Formula & Space group & System & Method & Remark & Result \\
\hline
a-GaZnO (Ga:Zn = 1:5) & - & Ga atom (bonded to 4 O; 3.35 Å from the defect) at interstitial H (charge -1; as H on metal; nearest metals Zn at 1.6 Å, Zn at 1.7 Å, Ga at 3.3 Å, Zn at 3.4 Å and Zn at 3.5 Å) & HSE06 on r2SCAN geometries & such values missed their lab check; a learned potential made the glass; usually not the lowest form at this charge; includes a lasting rearrangement of the glass & ⁷¹Ga quadrupole coupling C_Q (eQV_zz/h) 7.0 MHz \\
outward transport of nitrogen atoms at the ScSi (010) facet terminated by scandium & - & axes c < a < b, 1.7 N atoms/nm², from its most stable site 2.15 to 4.3 Å deep to that up to 2.15 Å deep & BEEF-vdW + harmonic transition-state theory on rescaled rev-vdW-DF2 geometries and vibrations & not checked against measurements; run without spin, though it may be magnetic & lg(k/s⁻¹) at 200 °C 2.3; lg(k/s⁻¹) at 300 °C 4.1; lg(k/s⁻¹) at 400 °C 5.4 \\
Aurivillius-phase SrBi2Ta2O9 & Cmc21 & B(i) defect & r2SCAN with HSE06 band edges & a lower state may be missing; a further charge may be stable & most positive stable charge state 3 e; lowest stable charge state 0.00 e \\
Ru substituting for Si at the coincidence interface of C54 TiSi2(001) with two sheets of graphene & - & most stable site, one solute atom per 0.59 nm², matched at 1:4 surface cells, rotated by 0.1°, graphene strained by -2.8% and -3.4%, with a the shortest axis and c the longest & r2SCAN+rVV10 & an idealized interface, with no sites tried inside the graphene & shortest Ru–Si interatomic distance involving the solute 2.33 Å; shortest Ru–Ti interatomic distance involving the solute 2.72 Å; Bader partial charge of the Ru impurity atom -1.12 e; Ru solute Voronoi volume 15.5 Å^3 \\
amorphous-phase InGaZnO4 & - & reaction Ga-O + HCl → Ga-Cl + H-O of one molecule with one Ga-O bond, single typical site, bond length 1.84 Å, target Ga coordination: 4 O, leaving O coordination: 2 Ga and 1 Zn, angles to the bond at O: 115°, 122° & r2SCAN+rVV10 & this method missed its lab check on reaction energies; a learned potential made the glass; other bonds change too; the search is unsure in glasses with a metal; the molecule falls apart with no barrier; the attacked bond doesn't fully break; includes a lasting rearrangement of the glass & Δ_rG at 25 °C and gas partial pressures of 1 bar each 1.61 eV; Δ_rG at 400 °C and gas partial pressures of 1 bar each 2.23 eV; Δ_rG at 900 °C and gas partial pressures of 1 bar each 3.04 eV \\
a-InGaO (In:Ga = 1:1) & - & O atom (neighbours Ga at 1.88 Å (which has 4 O), Ga at 1.89 Å (5 O), Ga at 1.92 Å (4 O); 2.36 Å from the defect) at interstitial H (charge -1; as H on metal; nearest metals Ga at 1.7 Å, Ga at 2.0 Å, In at 3.1 Å, In at 3.1 Å and In at 3.3 Å) & LAK on r2SCAN geometries & such values missed their lab check; a learned potential made the glass; usually not the lowest form at this charge & NQCC C_Q for ¹⁷O 4.06 MHz; electric field gradient asymmetry parameter 0.35 \\
bare rutile GeO2(110) & - & etch step COF2(g) → COF (on 1 O) + F (on 1 Ge) (COF2 breaking its C-F bond), 1.07 nm² cell & r2SCAN+rVV10 & sensitive to the slab's thickness & out-of-plane dipole change per cell with the reaction products still adsorbed (relative to the surface before reaction, positive outwards) -0.24 e Å \\
wurtzite AlN & - & Mo(Al) defect, net magnetization 3 μB (q = 0), 4 μB (q = -1), metastable geometry for q = 0 & HISS & such values missed their lab check & E_rel (q = 0, from the q = -1 geometry) 0.79 eV; Huang–Rhys S of the final charge state 0 after a vertical transition at the geometry of charge state -1 14; effective vibrational quantum ħΩ at charge 0 along the generalized coordinate Q between charge states 0 and -1 47 meV; E_rel (q = -1, from the q = 0 geometry) 0.77 eV; Huang–Rhys S of the final charge state -1 after a vertical transition at the geometry of charge state 0 15; effective vibrational quantum ħΩ at charge -1 along the generalized coordinate Q between charge states 0 and -1 45 meV \\
α-quartz SiO2(0001), 9.7 geminal silanols/nm², after OH → Cl exchange of 9.7 per nm² & - & one impact of a neutral 25 eV Ar atom, along the normal, straight-in line passing 1.93 Å from Cl (z = +0.7 Å) and 0.54 Å from O (z = −1.4 Å), z from the top, slab at 0 K, when the projectile feels its largest force & PBEsol on r2SCAN geometries & not checked against measurements; one trajectory, not a mean & E_pot relative to the resting slab plus the isolated projectile 10.17 eV \\
V_Si near the interface of SiO2 on a strain-relaxed Si0.75Ge0.25(001) substrate & - & distance into Si0.75Ge0.25 from interface 1: 7.9 Å, first coordination shell of 1 Ge and 3 Si & HISS & one site in one model; the same calculation in HSE06 missed its lab check & U_eff (q = +1) 0.48 eV \\
a-GaZnO (Ga:Zn = 5:1) & - & Ga atom (bonded to 4 O; 2.70 Å from the defect) at an O vacancy holding one H (charge -1; as H on metal; the missing O was bonded to 3 Ga; nearest metals Ga at 1.8 Å, Ga at 1.8 Å, Ga at 1.9 Å, Zn at 3.6 Å and Ga at 3.6 Å) & HSE06 on r2SCAN geometries & such values missed their lab check; a learned potential made the glass; metals trap two of the electrons & ⁷¹Ga quadrupole coupling C_Q (eQV_zz/h) 20.1 MHz \\
rhombohedral BaTiO3 & R3m & P on Ti's site, in the growth that favours it most, with chemical potentials relative to the elements of -0.31 eV for P and -2.33 eV for Ti & r2SCAN with HSE06 band edges & not checked against measurements & formation energy E_f of the defect with charge +1 for a Fermi level at the top of the valence band -1.02 eV; E_form (E_F at midgap) 0.96 eV \\
amorphous-phase GeSe2 & - & one N2 molecule, most favorable site in one cell, center to nearest glass atom 3.3 Å before insertion, shortest contact after insertion 3.42 Å for N–Se & PBE0-D3(BJ) on r2SCAN+rVV10 geometries & not checked against measurements; a learned potential made the glass & dissolution energy (referenced to the free gas, negative if favorable) -0.23 eV \\
amorphous SiO2 with an amorphous Al2O3 overlayer & - & O atom (bonded to 3 Al at 1.81 to 1.95 Å; 2.0 Å from the defect's centre; 3.0 Å into the amorphous Al2O3 from the interface) at an O vacancy (charge +2; 3.7 Å into the amorphous Al2O3 from the interface) in a stack & r2SCAN ΔSCF on HSE06 geometries & atoms' shifts narrowly missed their lab check; one small model of the interface; includes a wider rearrangement of the stack & E_B − ⟨E_B⟩ for O 1s (average taken inside the amorphous Al2O3 without the defect) 0.97 eV \\
amorphous Nb2O5 & - & one Kr atom, at one cell's bottleneck, in a ring of 7 Nb and 7 O atoms, centred 1.97 Å from the nearest atom of the undisturbed glass, closest contact Kr to O 2.72 Å, at the transition state & r2SCAN+rVV10 & a learned potential made the glass; bonds of the glass change & Kr Bader charge 0.03 e; maximum host-atom displacement 1.15 Å; glass deformation energy E_def 2.18 eV \\
regular Ge-Ge bond near the GeO2/Ge(001) interface (model 2) & - & 0.0 Å into the Ge from interface 1, total charge +1, reaction: Ge-H-Ge → Ge-Ge + H on a nearby anion & r2SCAN + harmonic transition-state theory & one path at one site in one model; only H's modes are counted; no tunnelling; not checked against measurements & ratio of forward rate constants for H and D, k_f(H)/k_f(D), at 125 °C 1.9; ratio of forward rate constants for H and D, k_f(H)/k_f(D), at 400 °C 1.6 \\